Relaxed structures from a DFT study of the aqueous cleavage of the Si-O bond of SiF3-OGa(OH)2(H2O) (a cluster model of a silicate of Ga) by HF; 3 further explicit waters

They can include metastable forms and fragments. Learned potentials proposed many of the starting structures.

The reactants' complex (4 F, 1 Ga, 11 H, 7 O and 1 Si atoms, singlet), relaxed in B3LYP-D4 in a continuum of water:
24
pbc="F F F"
O -1.726 -1.613 1.149
Ga -0.297 -1.262 0.067
O 0.639 -2.667 -0.699
O 0.994 -0.18 0.997
O -0.89 -0.213 -1.331
Si -0.882 1.226 -1.94
F -1.297 1.226 -3.478
F 0.539 1.954 -1.888
F -1.89 2.241 -1.236
F 2.664 -2.104 -1.845
O 2.919 0.355 -0.676
O -2.666 0.823 1.926
O -0.215 1.957 1.789
H -1.504 -2.183 1.901
H 0.774 -3.417 -0.098
H 1.773 0.072 0.397
H 0.585 0.682 1.359
H 1.792 -2.373 -1.348
H 2.927 -0.48 -1.194
H 2.556 1.022 -1.281
H -3.269 1.124 1.23
H -2.401 -0.095 1.659
H -1.15 1.624 1.869
H 0.025 2.278 2.672

The products' complex (4 F, 1 Ga, 11 H, 7 O and 1 Si atoms, singlet), relaxed in B3LYP-D4 in a continuum of water:
24
pbc="F F F"
O -2.314 0.774 2.536
Ga -1.297 0.275 1.106
O 0.624 -0.036 1.509
O -1.422 -1.812 1.522
O -1.773 0.041 -0.667
Si 1.659 0.903 -2.058
F 1.926 1.732 -3.441
F 0.474 2.102 -1.648
F 2.881 -0.177 -2.465
F 2.491 1.355 -0.719
O 0.555 -0.319 -1.955
O 1.002 -2.148 0.039
O -0.849 2.22 0.638
H -2.576 0.012 3.075
H -0.341 -0.099 -1.578
H -0.771 -2.319 0.991
H -2.291 -2.202 1.328
H -2.213 -0.811 -0.803
H 0.971 -0.854 1.028
H -0.326 2.281 -0.201
H 0.935 -1.652 -0.814
H 1.801 -2.693 -0.017
H -0.365 2.725 1.312
H 1.218 0.701 1.282

An intermediate (4 F, 1 Ga, 11 H, 7 O and 1 Si atoms, singlet), relaxed in B3LYP-D4 in a continuum of water:
24
pbc="F F F"
O 0.558 2.085 2.485
Ga 0.141 1.079 1.014
O -1.754 0.721 0.654
O 0.21 -0.72 2.023
O 1.267 0.39 -0.247
Si 1.39 0.204 -1.845
F 0.111 -0.274 -2.75
F 1.847 -1.457 -1.711
F 2.814 0.485 -2.6
F 0.945 1.847 -2.215
O -0.167 2.85 -0.068
O -2.21 -1.626 -0.279
O 0.296 -2.632 0.164
H 0.771 1.524 3.245
H -2.183 1.386 0.089
H -0.523 -0.891 2.638
H 0.255 -1.501 1.401
H 0.929 -2.322 -0.523
H 0.242 2.697 -0.956
H 0.281 3.621 0.318
H -1.963 -0.204 0.26
H -2.421 -1.611 -1.225
H -1.339 -2.088 -0.209
H 0.503 -3.563 0.337

An intermediate (4 F, 1 Ga, 11 H, 7 O and 1 Si atoms, singlet), relaxed in B3LYP-D4 in a continuum of water:
24
pbc="F F F"
O 2.765 1.78 -0.369
Ga 1.063 1.131 -0.204
O 1.411 0.822 1.791
O -0.583 1.955 0.122
O 0.553 -0.737 -0.418
Si -0.977 -1.605 -0.889
F -1.002 -2.298 0.663
F -0.098 -2.884 -1.5
F -2.456 -2.279 -1.27
F -0.932 -0.775 -2.377
O -0.419 -0.737 2.838
O 0.722 1.275 -2.272
O -1.93 -0.151 -0.18
H 2.976 1.97 -1.295
H 0.752 0.201 2.237
H -0.652 2.282 1.032
H -2.778 0.016 -0.623
H 0.364 2.133 -2.556
H 2.301 0.501 2.006
H -0.127 -1.297 3.573
H 1.113 -1.305 0.134
H 0.062 0.592 -2.536
H -0.67 -1.358 2.121
H -1.456 0.768 -0.028

An intermediate (4 F, 1 Ga, 11 H, 7 O and 1 Si atoms, singlet), relaxed in B3LYP-D4 in a continuum of water:
24
pbc="F F F"
O -1.717 2.561 1.21
Ga -0.896 1.204 0.314
O -2.118 -0.138 1.212
O -1.372 0.454 -1.415
O 0.663 0.182 0.726
Si 1.949 -0.681 -0.301
F 1.385 -2.169 0.339
F 2.991 -0.525 1.017
F 3.124 -1.447 -1.225
F 2.457 0.871 -0.877
O 0.397 2.477 -0.698
O 0.763 -0.783 -1.606
O -1.228 -2.562 0.889
H -1.299 3.413 1.016
H -2.309 0.044 2.146
H -2.145 -0.135 -1.399
H -0.515 -0.134 -1.622
H -1.795 -1.098 1.147
H 0.064 2.829 -1.541
H 1.249 2.01 -0.893
H 0.737 -0.054 1.664
H -0.265 -2.466 0.712
H -1.292 -3.138 1.667
H 1.171 -0.718 -2.481

An intermediate (4 F, 1 Ga, 11 H, 7 O and 1 Si atoms, singlet), relaxed in B3LYP-D4 in a continuum of water:
24
pbc="F F F"
O -0.614 -2.326 -1.779
Ga -0.276 -0.746 -0.852
O -1.813 -1.011 0.495
O 1.113 -1.485 0.402
O -0.014 1.009 -0.028
Si 0.314 1.698 1.672
F -0.838 0.571 2.305
F 0.538 2.355 3.214
F 1.449 2.764 0.994
F -0.939 2.801 1.353
O -1.626 0.247 -2.109
O 1.199 -0.159 -2.206
O 1.546 0.464 1.916
H 0.028 -3.009 -1.54
H -1.589 -0.48 1.303
H 1.357 -0.744 1.091
H 0.818 -2.264 0.9
H 1.858 0.457 -1.841
H -1.94 -1.931 0.778
H -2.492 0.417 -1.701
H -0.402 1.699 -0.586
H 1.699 -0.895 -2.596
H -1.812 -0.238 -2.931
H 2.435 0.807 1.745

An intermediate (4 F, 1 Ga, 11 H, 7 O and 1 Si atoms, singlet), relaxed in B3LYP-D4 in a continuum of water:
24
pbc="F F F"
O 0.593 0.741 2.014
Ga 1.41 -0.169 0.654
O 1.683 1.17 -0.747
O 3.064 -0.918 0.683
O 0.016 -1.203 -0.175
Si -0.52 -2.636 0.55
F 0.64 -2.315 1.757
F -1.623 -2.863 -0.68
F -1.694 -2.637 1.671
F 0.191 -4.063 0.241
O -0.565 2.293 -1.335
O -1.454 2.279 1.166
O -1.027 -0.222 -2.253
H 1.221 1.236 2.562
H 2.115 0.841 -1.554
H -0.439 -0.84 -1.041
H 3.096 -1.687 1.27
H 0.843 1.673 -1.032
H -0.597 3.169 -1.749
H -0.988 2.372 -0.43
H -0.73 1.703 1.534
H -2.273 1.777 1.295
H -0.998 0.747 -2.059
H -1.966 -0.448 -2.343
